{"compound": "slab model of the monoclinic ZrO2 (-111) surface (P21/c, free-standing, 3 cation layers)", "system": "clean surface", "method": "r²SCAN on r²SCAN+rVV10 geometries", "remark": "not checked against measurements", "γ_surf (mean of both faces) [J/m²]": 1.14, "total energy relative to the bulk m-phase (P21/c) [meV per cation]": 527.3, "absolute vacuum-level difference between the two surfaces [eV]": 0.00}